Simulation summary

[vdW-DF2] atomic O adsorbed on TiN(111), with a full layer of O in the places of the next N, areal density of adsorbates: 1.08 nm⁻² (remark: an idealized termination; a bond of the surface opens): shortest bond from adsorbate O to surface Ti = 1.64 Å